At the DFT (r2SCAN) level, Pb4Ru4O13 (F-43m) shows a lead of parallel spins over the best other order of -131 meV per magnetic atom.
At the DFT (r2SCAN) level, triclinic MnSc4AlNb6O24 (P-1, triclinic) shows a lead of parallel spins over the best other order of -17 meV per magnetic atom.
According to DFT (r2SCAN), rhombohedral Ga4Ti7O16 (R-3m, rhombohedral) (remark: the magnetic order is undecided) has a lead of parallel spins over the best other order of -14 meV per magnetic atom.
According to r2SCAN+U, SmAg7Mn7InF48 (P1) (remark: 4f moments left out) has a lead of parallel spins over the best other order of -11.5 meV per magnetic atom.